First-principles data

r²SCAN gives vanadium hopping between interstitial positions in tetragonal rutile SnO2 (path: the lowest for long-range travel along one line, charge +3) (remark: the supercell may bias an open shell's anisotropy; not checked against measurements) a rate of change of the diffusion barrier with equibiaxial tensile strain in the (001) plane of -49 meV/% and a slope of the hopping barrier versus tensile strain for uniaxial loading along [100] of -10 meV/%.